First-principles data

According to PBEsol, a (110) slab of AlCoFe2 in P4/mmm, #123 (5.8-Å-thick slab) has a mean density of states in a window of roughly ±0.2 eV centred on EF of 1.095 states/eV per atom, a spin polarization near the Fermi level of -52.12 % and a maximum spin magnetic moment on a single atom of 2.453 Bohr magnetons. According to PBEsol, a (010) slab of Hf3P2 in Pnma, #62 (3.6-Å-thick slab) has a mean density of states in a window of roughly ±0.2 eV centred on EF of 0.948 states/eV per atom. At the r2SCAN level, ordered W0.5Mo0.5Ge0.5Si1.5 in Amm2, #38 shows a mean density of states in a window of roughly ±0.2 eV centred on EF of 0.075 states/eV per atom. At the PW91 level, a (11-20) slab of PbGaIr2 in P-6m2, #187 (7.9-Å-thick slab) shows a mean density of states in a window of roughly ±0.2 eV centred on EF of 0.854 states/eV per atom. At the PBEsol level, NiAs-type MoN in P6_3/mmc, #194 shows a mean density of states in a window of roughly ±0.2 eV centred on EF of 0.784 states/eV per atom and a mean Fermi velocity ⟨vF⟩ of 3.734 10⁵ m/s. According to r2SCAN, a (001) surface slab of In (roughly 7 Å in thickness, outermost In sites occupied by Sn) (remark: doubtful) has a mean density of states in a window of roughly ±0.2 eV centred on EF of 0.281 states/eV per atom. According to WC, α-Ti in P63/mmc has a mean density of states in a window of roughly ±0.2 eV centred on EF of 1.071 states/eV per atom and a mean Fermi velocity ⟨vF⟩ of 2.739 10⁵ m/s. At the PBE level, a (100) surface slab of Hg2Ca3 (roughly 8 Å in thickness, outermost Hg sites occupied by Mg) (remark: doubtful) shows a mean density of states in a window of roughly ±0.2 eV centred on EF of 0.741 states/eV per atom. According to r2SCAN, a (110) slab of AlCo2Nb in P4/mmm, #123 (5.9-Å-thick slab) has a mean density of states in a window of roughly ±0.2 eV centred on EF of 0.799 states/eV per atom. At the PBEsol level, a (100) surface slab of Ga2Ta3 (~10 Å thick) shows a mean density of states in a window of roughly ±0.2 eV centred on EF of 0.665 states/eV per atom. According to PBE, ordered Hf0.5Zr0.5Si in Pmc2_1, #26 has a mean density of states in a window of roughly ±0.2 eV centred on EF of 0.253 states/eV per atom. According to LDA, a (10-10) slab of NiAs-type CrSb in P6_3/mmc, #194 (13.9-Å-thick slab) has a mean density of states in a window of roughly ±0.2 eV centred on EF of 0.539 states/eV per atom and a maximum spin magnetic moment on a single atom of 3.294 Bohr magnetons. At the RPBE level, a (100) slab of Mn2Sb in P4/nmm, #129 (3.9-Å-thick slab) (remark: not the ground state) shows a mean density of states in a window of roughly ±0.2 eV centred on EF of 0.911 states/eV per atom, a spin polarization near the Fermi level of -17.97 % and a maximum spin magnetic moment on a single atom of 3.563 Bohr magnetons. At the LDA+U level, CuSnO2 in P4mm (remark: doubtful) shows a mean density of states in a window of roughly ±0.2 eV centred on EF of 0.431 states/eV per atom and a mean Fermi velocity ⟨vF⟩ of 3.306 10⁵ m/s. According to PBE, a (110) slab of Ru2WTi in P4/mmm, #123 (10.4-Å-thick slab) has a mean density of states in a window of roughly ±0.2 eV centred on EF of 0.989 states/eV per atom. According to PBEsol, Ti3Cr2N5 in C2/m has a mean density of states in a window of roughly ±0.2 eV centred on EF of 0.310 states/eV per atom, a spin polarization near the Fermi level of -47.40 % and a maximum spin magnetic moment on a single atom of 1.742 Bohr magnetons. At the r2SCAN level, a (100) slab of ordered CdS0.5Se0.5 in P4/nmm, #129 (6.0-Å-thick slab) shows a mean density of states in a window of roughly ±0.2 eV centred on EF of 0.178 states/eV per atom. At the PBEsol level, a (0001) surface slab of IrMn3 (roughly 8 Å in thickness, outermost Mn sites occupied by Mg) shows a mean density of states in a window of roughly ±0.2 eV centred on EF of 0.989 states/eV per atom. According to PBE, a (110) slab of Au4Cr in I4/m, #87 (13.9-Å-thick slab) has a mean density of states in a window of roughly ±0.2 eV centred on EF of 0.469 states/eV per atom, a spin polarization near the Fermi level of 33.43 % and a maximum spin magnetic moment on a single atom of 3.411 Bohr magnetons. According to PBE+D3(BJ), a free-standing 2D crystal of MoSeTe in Pm, #6 (number of layers: 1) has a mean density of states in a window of roughly ±0.2 eV centred on EF of 0.224 states/eV per atom. At the optB86b-vdW level, the (10-10) surface of ZrTi in P-3m1 (10.5 Å film) shows a mean density of states in a window of roughly ±0.2 eV centred on EF of 1.506 states/eV per atom. According to PBE, a (11-20) surface slab of Ni2AsI (thickness ≈ 8 Å, indices referred to the ordered cell, Cl substituted for the outermost I) has a mean density of states in a window of roughly ±0.2 eV centred on EF of 0.776 states/eV per atom. According to PBEsol, In3NiPd in P3m1, #156 has a mean density of states in a window of roughly ±0.2 eV centred on EF of 0.305 states/eV per atom. At the LDA level, a (111) slab of W (7.4-Å-thick slab) shows a mean density of states in a window of roughly ±0.2 eV centred on EF of 0.816 states/eV per atom.